{"formula": "W at the Σ3 (112)[1-10] symmetric tilt grain boundary (coherent twin) in bcc Mo", "case": "1.37 solute atoms per nm²", "xc": "RPBE", "remark": "the same calculation in r2SCAN missed its lab check; the solute's site lies off the boundary plane", "impurity segregation energy at its preferred segregation site, relative to its preferred site in bulk molybdenum (negative if bound) [eV]": 0.01}